Calculated properties

Ca interstitial in a-Al3O3N, charge state +2, ground-state site in each structural model, averaged over models
functional: DFT (r2SCAN)
remark: a learned potential made the glass
QTAIM charge of Ca: 1.56 e
total spin moment of the cell: 0.0 Bohr magnetons